Crystal  Space group  Method  Result
Zr5GaBi3  P63/mcm  r2SCAN meta-GGA  unscreened free-electron (Drude) plasma energy 2.22 eV; minimum unscreened plasma energy over polarizations 2.07 eV; lowest plasmon energy ħω_pl 16.82 eV; solar-weighted absorptance of an optically thick sample 44 %; VLT (10 nm film) 26 %; hyperbolic spectral bandwidth Δ(ħω) 0.00 eV
YSc3Pd4  P4/mmm  r2SCAN meta-GGA  unscreened free-electron (Drude) plasma energy 6.28 eV; lowest plasmon energy ħω_pl 10.86 eV; plasmonic FOM (−Re ε/Im ε) at 633 nm 0.88; solar-weighted absorptance of an optically thick sample 38 %; VLT (10 nm film) 55 %; hyperbolic spectral bandwidth Δ(ħω) 0.00 eV
Ta2WGe6  C222  r2SCAN meta-GGA  unscreened free-electron (Drude) plasma energy 2.91 eV; minimum unscreened plasma energy over polarizations 2.69 eV; lowest plasmon energy ħω_pl 20.01 eV; solar-weighted absorptance of an optically thick sample 45 %; VLT (10 nm film) 13 %; hyperbolic spectral bandwidth Δ(ħω) 0.00 eV
SrNbTeO6  P-31c  r2SCAN meta-GGA  unscreened free-electron (Drude) plasma energy 1.54 eV; minimum unscreened plasma energy over polarizations 0.36 eV; lowest plasmon energy ħω_pl 0.71 eV; interband absorption onset energy 1.46 eV; optical transparency window width ΔE above the plasmon 0.75 eV; solar-weighted absorptance of an optically thick sample 79 %
Y2ScGaN  P4/mmm  r2SCAN meta-GGA  unscreened free-electron (Drude) plasma energy 3.13 eV; minimum unscreened plasma energy over polarizations 3.07 eV; lowest plasmon energy ħω_pl 0.67 eV; interband absorption onset energy 0.82 eV; optical transparency window width ΔE above the plasmon 0.16 eV; solar-weighted absorptance of an optically thick sample 51 %
Pd8Bi4S  Pmm2  r2SCAN meta-GGA  unscreened free-electron (Drude) plasma energy 3.49 eV; minimum unscreened plasma energy over polarizations 1.79 eV; lowest plasmon energy ħω_pl 13.91 eV; plasmonic FOM (−Re ε/Im ε) at 633 nm 0.29; solar-weighted absorptance of an optically thick sample 36 %; VLT (10 nm film) 23 %
SrNiPdAs2  I-4m2  r2SCAN meta-GGA  unscreened free-electron (Drude) plasma energy 4.68 eV; minimum unscreened plasma energy over polarizations 4.18 eV; lowest plasmon energy ħω_pl 12.94 eV; plasmonic FOM (−Re ε/Im ε) at 633 nm 0.09; solar-weighted absorptance of an optically thick sample 47 %; VLT (10 nm film) 39 %
ZrPdAuGa  F-43m  r2SCAN meta-GGA  unscreened free-electron (Drude) plasma energy 5.09 eV; lowest plasmon energy ħω_pl 13.41 eV; plasmonic FOM (−Re ε/Im ε) at 633 nm 0.21; solar-weighted absorptance of an optically thick sample 45 %; VLT (10 nm film) 30 %; mean imaginary part of the interband dielectric function from 800 to 2500 nm 23
Sr2Ni2In  Cmmm  r2SCAN meta-GGA  unscreened free-electron (Drude) plasma energy 4.05 eV; minimum unscreened plasma energy over polarizations 3.96 eV; lowest plasmon energy ħω_pl 10.62 eV; plasmonic FOM (−Re ε/Im ε) at 633 nm 0.27; solar-weighted absorptance of an optically thick sample 40 %; VLT (10 nm film) 31 %
TiIrZn2  Pmmn  r2SCAN meta-GGA  unscreened free-electron (Drude) plasma energy 3.78 eV; minimum unscreened plasma energy over polarizations 2.96 eV; lowest plasmon energy ħω_pl 16.13 eV; plasmonic FOM (−Re ε/Im ε) at 633 nm 0.00; solar-weighted absorptance of an optically thick sample 45 %; VLT (10 nm film) 21 %
CaBiAuSe3  P21/m  r²SCAN+rVV10  unscreened free-electron (Drude) plasma energy 1.56 eV; minimum unscreened plasma energy over polarizations 0.18 eV; lowest plasmon energy ħω_pl 16.03 eV; solar-weighted absorptance of an optically thick sample 63 %; VLT (10 nm film) 37 %; hyperbolic spectral bandwidth Δ(ħω) 0.00 eV
La4Ni3Pt  Pmm2  r2SCAN meta-GGA  unscreened free-electron (Drude) plasma energy 4.43 eV; minimum unscreened plasma energy over polarizations 3.42 eV; lowest plasmon energy ħω_pl 11.67 eV; plasmonic FOM (−Re ε/Im ε) at 633 nm 0.11; solar-weighted absorptance of an optically thick sample 41 %; VLT (10 nm film) 23 %
MgNbRh2  I4/mmm  r2SCAN meta-GGA  unscreened free-electron (Drude) plasma energy 4.29 eV; minimum unscreened plasma energy over polarizations 2.23 eV; lowest plasmon energy ħω_pl 10.97 eV; solar-weighted absorptance of an optically thick sample 42 %; VLT (10 nm film) 20 %; hyperbolic spectral bandwidth Δ(ħω) 0.00 eV
B2 MgTl  Pm-3m  r2SCAN meta-GGA  unscreened free-electron (Drude) plasma energy 9.35 eV; lowest plasmon energy ħω_pl 2.22 eV; optical transparency window width ΔE above the plasmon 0.00 eV; plasmonic FOM (−Re ε/Im ε) at 633 nm 6.5; solar-weighted absorptance of an optically thick sample 14 %; VLT (10 nm film) 46 %
Mg2ZrPd  Cmcm  r2SCAN meta-GGA  unscreened free-electron (Drude) plasma energy 3.17 eV; minimum unscreened plasma energy over polarizations 2.73 eV; lowest plasmon energy ħω_pl 12.98 eV; plasmonic FOM (−Re ε/Im ε) at 633 nm 0.50; solar-weighted absorptance of an optically thick sample 38 %; VLT (10 nm film) 28 %
Ta6NbAl  Cmmm  r2SCAN meta-GGA  unscreened free-electron (Drude) plasma energy 3.84 eV; minimum unscreened plasma energy over polarizations 3.20 eV; lowest plasmon energy ħω_pl 21.55 eV; plasmonic FOM (−Re ε/Im ε) at 633 nm 0.33; solar-weighted absorptance of an optically thick sample 36 %; VLT (10 nm film) 22 %
Ca3Zn4Ga4  Immm  r2SCAN meta-GGA  unscreened free-electron (Drude) plasma energy 5.12 eV; minimum unscreened plasma energy over polarizations 3.69 eV; lowest plasmon energy ħω_pl 12.74 eV; plasmonic FOM (−Re ε/Im ε) at 633 nm 0.47; solar-weighted absorptance of an optically thick sample 35 %; VLT (10 nm film) 36 %
CaCo2Ga2B  P4/mmm  r2SCAN meta-GGA  unscreened free-electron (Drude) plasma energy 3.18 eV; minimum unscreened plasma energy over polarizations 1.54 eV; lowest plasmon energy ħω_pl 14.91 eV; solar-weighted absorptance of an optically thick sample 51 %; VLT (10 nm film) 43 %; hyperbolic spectral bandwidth Δ(ħω) 0.00 eV
LaFeCo2  R-3m  r2SCAN meta-GGA  unscreened free-electron (Drude) plasma energy 2.53 eV; minimum unscreened plasma energy over polarizations 1.41 eV; lowest plasmon energy ħω_pl 8.58 eV; plasmonic FOM (−Re ε/Im ε) at 633 nm 0.01; solar-weighted absorptance of an optically thick sample 42 %; VLT (10 nm film) 22 %
Heusler LuPd2In  Fm-3m  r2SCAN meta-GGA  unscreened free-electron (Drude) plasma energy 6.31 eV; lowest plasmon energy ħω_pl 12.22 eV; plasmonic FOM (−Re ε/Im ε) at 633 nm 1.6; solar-weighted absorptance of an optically thick sample 32 %; VLT (10 nm film) 56 %; mean imaginary part of the interband dielectric function from 800 to 2500 nm 25
Sc3Zn9Al2  Immm  r2SCAN meta-GGA  unscreened free-electron (Drude) plasma energy 4.25 eV; minimum unscreened plasma energy over polarizations 3.81 eV; lowest plasmon energy ħω_pl 13.74 eV; plasmonic FOM (−Re ε/Im ε) at 633 nm 0.16; solar-weighted absorptance of an optically thick sample 39 %; VLT (10 nm film) 24 %
BaPdCuSn2  I-4m2  r2SCAN meta-GGA  unscreened free-electron (Drude) plasma energy 4.77 eV; minimum unscreened plasma energy over polarizations 4.61 eV; lowest plasmon energy ħω_pl 11.60 eV; plasmonic FOM (−Re ε/Im ε) at 633 nm 0.11; solar-weighted absorptance of an optically thick sample 45 %; VLT (10 nm film) 38 %
La3CuAl3Sn2  P-62m  r2SCAN meta-GGA  unscreened free-electron (Drude) plasma energy 2.94 eV; minimum unscreened plasma energy over polarizations 2.60 eV; lowest plasmon energy ħω_pl 12.97 eV; solar-weighted absorptance of an optically thick sample 44 %; VLT (10 nm film) 19 %; hyperbolic spectral bandwidth Δ(ħω) 0.00 eV
LaCoNiGe2  I-4m2  r2SCAN meta-GGA  unscreened free-electron (Drude) plasma energy 4.45 eV; minimum unscreened plasma energy over polarizations 4.06 eV; lowest plasmon energy ħω_pl 14.99 eV; solar-weighted absorptance of an optically thick sample 50 %; VLT (10 nm film) 35 %; hyperbolic spectral bandwidth Δ(ħω) 0.00 eV
LaCo3Si7  R-3c  r2SCAN meta-GGA  unscreened free-electron (Drude) plasma energy 1.76 eV; minimum unscreened plasma energy over polarizations 1.44 eV; lowest plasmon energy ħω_pl 17.69 eV; solar-weighted absorptance of an optically thick sample 49 %; VLT (10 nm film) 19 %; hyperbolic spectral bandwidth Δ(ħω) 0.00 eV
Pd8GaSn2  Immm  r2SCAN meta-GGA  unscreened free-electron (Drude) plasma energy 5.53 eV; minimum unscreened plasma energy over polarizations 4.81 eV; plasmonic FOM (−Re ε/Im ε) at 633 nm 0.49; solar-weighted absorptance of an optically thick sample 35 %; VLT (10 nm film) 32 %; hyperbolic spectral bandwidth Δ(ħω) 0.00 eV
FeCo5In4  P4/mmm  r2SCAN meta-GGA  unscreened free-electron (Drude) plasma energy 4.12 eV; minimum unscreened plasma energy over polarizations 2.93 eV; lowest plasmon energy ħω_pl 13.28 eV; solar-weighted absorptance of an optically thick sample 47 %; VLT (10 nm film) 22 %; hyperbolic spectral bandwidth Δ(ħω) 0.00 eV
Hf4CuAu  P4/mmm  r2SCAN meta-GGA  unscreened free-electron (Drude) plasma energy 3.29 eV; minimum unscreened plasma energy over polarizations 2.48 eV; lowest plasmon energy ħω_pl 15.50 eV; solar-weighted absorptance of an optically thick sample 44 %; VLT (10 nm film) 22 %; hyperbolic spectral bandwidth Δ(ħω) 0.00 eV
Y5Ru2Sb  I4/mcm  r2SCAN meta-GGA  unscreened free-electron (Drude) plasma energy 2.48 eV; minimum unscreened plasma energy over polarizations 2.29 eV; lowest plasmon energy ħω_pl 12.34 eV; solar-weighted absorptance of an optically thick sample 44 %; VLT (10 nm film) 26 %; hyperbolic spectral bandwidth Δ(ħω) 0.00 eV
Ti2GeH  I4/mcm  r2SCAN meta-GGA  unscreened free-electron (Drude) plasma energy 3.34 eV; minimum unscreened plasma energy over polarizations 1.99 eV; lowest plasmon energy ħω_pl 18.43 eV; solar-weighted absorptance of an optically thick sample 47 %; VLT (10 nm film) 23 %; hyperbolic spectral bandwidth Δ(ħω) 0.00 eV
Ag12ZnAl3  P4/mmm  r2SCAN meta-GGA  unscreened free-electron (Drude) plasma energy 7.75 eV; minimum unscreened plasma energy over polarizations 7.38 eV; plasmonic FOM (−Re ε/Im ε) at 633 nm 1.5; solar-weighted absorptance of an optically thick sample 17 %; VLT (10 nm film) 37 %; hyperbolic spectral bandwidth Δ(ħω) 0.00 eV
Dy3Cu4Si4  Immm  r2SCAN meta-GGA  unscreened free-electron (Drude) plasma energy 3.17 eV; minimum unscreened plasma energy over polarizations 2.44 eV; lowest plasmon energy ħω_pl 16.06 eV; solar-weighted absorptance of an optically thick sample 51 %; VLT (10 nm film) 26 %; hyperbolic spectral bandwidth Δ(ħω) 0.00 eV